Computed values

Within r2SCAN, Ba5Si2N6 [C2/m] is found to have an electrons per atom (filled shells, Ba 5p) of 5.9, a band centre from the valence band top (filled shells, Ba 5p) of -12.69 eV, an electrons per atom (filled shells, Si 3p) of 1.2, a band centre from the valence band top (filled shells, Si 3p) of -3.69 eV, an electrons per atom (filled shells, N 2p) of 4.6 and a band centre from the valence band top (filled shells, N 2p) of -1.98 eV.

Within r2SCAN, AgMgF3 [R-3] is found to have a mean Bader charge (Ag) of 0.78 e, a mean Bader charge (Mg) of 1.79 e and a mean Bader charge (F) of -0.86 e.

Within r2SCAN, Sr2Cu4ZnGa3 [P-4m2] is found to have a mean Bader basin volume (Sr) of 18.4 Å³, a mean Bader basin volume (Cu) of 18.3 Å³, a mean Bader basin volume (Zn) of 17.7 Å³ and a mean Bader basin volume (Ga) of 20.0 Å³.

Within r2SCAN, Cu2ZnSbS4 [I-42m] is found to have a computed band gap of 0.00 eV.

Within r2SCAN shifted to the HSE06 gap + SOC, Ba2MgUS6 [P21/c] is found to have a refractive index at 589 nm (at 12° from c) of 2.86, a refractive index at 589 nm (along b) of 2.88 and a refractive index at 589 nm (at 23° from a) of 2.94.

Within r2SCAN+rVV10, KNaTcBr6 [P-31c] is found to have a mean Bader charge (K) of 0.85 e, a mean Bader charge (Na) of 0.87 e, a mean Bader charge (Tc) of 1.46 e and a mean Bader charge (Br) of -0.53 e.

Within r2SCAN, TbAl3 [R-3m] is found to have a states at the Fermi level per eV per atom of its element (Tb 5d) of 0.40 and a states at the Fermi level per eV per atom of its element (Al 3p) of 0.17.

ScCo2P2 [P4/nmm] was studied in r2SCAN, where its energy of formation equals -0.92 eV per atom.

Within r2SCAN, Sr2MgSnO5 [Cmc21] is found to have a mean Bader basin volume (Sr) of 16.2 Å³, a mean Bader basin volume (Mg) of 4.9 Å³, a mean Bader basin volume (Sn) of 10.7 Å³ and a mean Bader basin volume (O) of 15.2 Å³.

Hf2Mn2Si2C [C2/m] was studied in r2SCAN, where its sizes of spin moments (with spin-orbit coupling, Mn) equals 1.61 μB.

C15H16Br2Cl2O4V [P2/c] was studied in r2SCAN+rVV10, where its quadrupole coupling size (Br) equals 263 MHz, its highest NQR line (Br) equals 133 MHz, its field gradient Vzz (Cl) equals 36.2 ×10²¹ V/m², its field gradient's asymmetry (Cl) equals 0.08, its quadrupole coupling size (Cl) equals 71.5 MHz and its highest NQR line (Cl) equals 35.8 MHz.

Within r2SCAN+rVV10, Al2SeS2 [C2/m] is found to have a bulk modulus of 34 GPa.

Within r2SCAN, ScPd6Cu5 [Cmmm] is found to have a colour CIELAB (L*) of 81, a colour CIELAB (a*) of 0.00, a colour CIELAB (b*) of 2 and a colour CIELAB (C*) of 2.

CuZnP [R3m] was studied in r2SCAN, where its nearest neighbours (Cu–P) equals 2.30 Å and its nearest neighbours (Zn–P) equals 2.35 Å.

Within r2SCAN, Nd4PdO7 [P-1] is found to have an elastic constant (C44) of 60.4 GPa, an elastic constant (C55) of 77.0 GPa, an elastic constant (C66) of 58.6 GPa, an elastic constant (C14) of -1.8 GPa, an elastic constant (C15) of 15.3 GPa and an elastic constant (C16) of 5.4 GPa.

Within r2SCAN, BaCuP [P63/mmc] is found to have a permittivity at 633 nm (ε1) of 13 and a permittivity at 633 nm (ε2) of 15.

Within r2SCAN+U, Ba3Mn2Ge4O14 [C2] is found to have a mean field temperature of 137 K, a Curie Weiss temperature of 137 K and a magnon bandwidth of 38 meV.

Au4AlP10 [R3m] was studied in r2SCAN, where its interband ε2 (3 eV) equals 14 and its interband ε2 (5 eV) equals 12.

Within HSE06, Cs2TlTiOF5 [I4mm] is found to have a computed least direct gap of 5.08 eV, a computed band gap with spin-orbit coupling of 5.04 eV and a computed least direct gap with spin-orbit coupling of 5.04 eV.

La2O2(SeO3) [Pc] was studied in r2SCAN, where its mean electron mass equals 3.90 electron masses.

Within r2SCAN, Sr6Nb2O11 [P1] is found to have an electrons per atom (filled shells, Nb 4d) of 2.6, a band centre from the valence band top (filled shells, Nb 4d) of -3.15 eV, an electrons per atom (filled shells, O 2p) of 5.1 and a band centre from the valence band top (filled shells, O 2p) of -1.62 eV.

Within r2SCAN, Ni3Pd3Ge2Si [P-62m] is found to have a field gradient Vzz (Ni) of -0.76 ×10²¹ V/m², a field gradient's asymmetry (Ni) of 0.05, a quadrupole coupling size (Ni) of 2.99 MHz, a highest NQR line (Ni) of 1.50 MHz, a field gradient Vzz (Pd) of 2.54 ×10²¹ V/m² and a field gradient's asymmetry (Pd) of 0.99.

LaIr4Ge2 [P42/mnm] was studied in r2SCAN, where its permittivity at 633 nm (ε1) equals 10 and its permittivity at 633 nm (ε2) equals 24.

MgAg12Zn6 [R-3] was studied in r2SCAN, where its plasma frequency equals 7.50 eV, its rms Fermi velocity equals 11.7 ×10⁵ m/s, its resistivity times mean free path equals 10.6 ×10⁻¹⁶ Ω m², its lowest plasma frequency equals 7.18 eV, its highest plasma frequency equals 8.11 eV and its resistivity times mean free path along best axis equals 9.19 ×10⁻¹⁶ Ω m².